Compound  Symmetry  Case  Theory  Remark  Result
Hg2Se3Zn  P3m1, trigonal  neutral Va_Hg (site 1 of 2), supercell size: 24 atoms  DFT (PBEsol)  doubtful: the moment doesn't fit the electron count, so bands are partly filled on this k-mesh  total spin moment m_s of the cell 0.733 Bohr magnetons; maximum local spin moment 0.087 Bohr magnetons
BInTi2Zr  P2/m, monoclinic  Hf_Zr, on 1 of 6 sublattice sites  DFT (r2SCAN)  -  unit-cell parameter a 4.365 angstrom; unit-cell edge length b 4.365 angstrom; c-axis lattice parameter 4.587 angstrom; average bond length at the dopant site (2 nearest neighbors) 2.273 angstrom; volume change per atom -0.322 %